Simulation summary

transition-state theory on ωB97M-V//r2SCAN+rVV10 predicts that the reaction CHO2* + H* → H2 + CO2* at a full inhibitor layer of HCOOH (bound by HCOOH + OH* → CHO2* + H2O; 4.5 per nm²) on amorphous Al2O3 with 7.2 OH per nm² (1.11 nm² cell) (remark: r2SCAN+rVV10 missed its lab check on layers' densities and losses; one patch of a glass that a learned potential made; the initial surface has a lower form; the slab has a lower form; with estimated vibrations) has a 250 °C rate constant in the forward direction, as log10(k/s⁻¹) of -7.5. transition-state theory on optB88-vdW//r2SCAN+rVV10 gives the reaction C2H3O2* → C2H3O* + O* at a full inhibitor layer of acetic acid (bound by AcOH → C2H3O2* + ½ H2; 5.6 per nm²) on TiN (100), bare (1.78 nm² cell) (remark: r2SCAN+rVV10 missed its lab check on layers' densities and losses) a 250 °C rate constant in the forward direction, as log10(k/s⁻¹) of -7.6. transition-state theory on HSE06-D3(BJ)//r2SCAN+rVV10 gives the reaction C2H5O* → C2H4 + OH* at a full inhibitor layer of ethanol (bound by EtOH + OH* → C2H5O* + H2O; 3.4 per nm²) on amorphous SiO$_{2}$ surface with an OH density of 4.1 nm⁻² (1.45 nm² cell) (remark: r2SCAN+rVV10 missed its lab check on layers' densities and losses; one patch of a glass that a learned potential made; the slab has a lower form; with estimated vibrations) a 250 °C rate constant in the forward direction, as log10(k/s⁻¹) of -12.1. transition-state theory on optB88-vdW//r2SCAN+rVV10 gives the reaction C2H3O2* → C2H3O* + O* at a full inhibitor layer of acetic acid (bound by AcOH → C2H3O2* + ½ H2; 6.7 per nm²) on Cu (111), bare (1.48 nm² cell) (remark: r2SCAN+rVV10 missed its lab check on layers' densities and losses) a 250 °C rate constant in the forward direction, as log10(k/s⁻¹) of -9.2. transition-state theory on rev-vdW-DF2//r2SCAN+rVV10 predicts that the reaction C3H7O* → C3H6 + O* + H* at a full inhibitor layer of isopropanol (bound by iPrOH → C3H7O* + ½ H2; 3.8 per nm²) on Ru (0001), bare (1.57 nm² cell) (remark: r2SCAN+rVV10 missed its lab check on layers' densities and losses; the saddle may be that of another motion; with estimated vibrations) has a 250 °C rate constant in the forward direction, as log10(k/s⁻¹) of 4.2. transition-state theory on ωB97M-V//r2SCAN+rVV10 predicts that the reaction C3H7Cl2Si* + H* → C3H8 + Cl2Si* at a full inhibitor layer of trichloro(propyl)silane (bound by Si(nPr)Cl3 + H* → SiC3H7Cl2* + HCl; 2.5 per nm²) on amorphous HfO$_{2}$ surface with an OH density of 6.7 nm⁻² (1.19 nm² cell) (remark: r2SCAN+rVV10 missed its lab check on layers' densities and losses; a lower path may exist; one patch of a glass that a learned potential made; with estimated vibrations) has a 250 °C rate constant in the forward direction, as log10(k/s⁻¹) of -10.9.